Simulation summary

Q: What does DD-PBE0 on HSE06 geometries give for an As atom occupying a N lattice site in 2H-aluminum nitride (charge +3, spin 1/2, about C1 symmetry, nucleus: Al with 3 N at 1.82 to 1.85 Å and 1 As at 2.51 Å, 2.51 Å from the atom with the most spin) (remark: the isotropic part lacks core polarization)?
A: The ²⁷Al Fermi contact coupling A$_{iso}$ is -3.04 MHz and the axial hyperfine coupling constant b of ²⁷Al with A∥ = a + 2b is 6.43 MHz.

Q: What does HSE06 (relaxed in HSE06) give for self-trapped holes (a peroxide at charge +2) in amorphous InGaZnO4 (mean over sites at the top of the valence band) (remark: a learned potential made the glass; not checked against measurements, and a related check on crystals missed)?
A: The correlation energy U is -0.62 eV.